LDA predicts that a (11$\bar{2}$0)-oriented surface of Sc$_{2}$SbSe (#187) (t$_{film}$ = 3.9 Å) (remark: doubtful: it includes the strain energy of another functional's geometry) has a surface energy of 0.78 J/m2.